Computed values

1. orthorhombic titanium dioxide (TiO$_2$) in Pnma, p-type conduction: r²SCAN with spin–orbit coupling S (300 K, doping 1e+18 cm⁻³) 728 μV K⁻¹, S (300 K, doping 1e+19 cm⁻³) 530 μV K⁻¹, S (300 K, doping 1e+20 cm⁻³) 334 μV K⁻¹, S (300 K, doping 1e+21 cm⁻³) 156 μV K⁻¹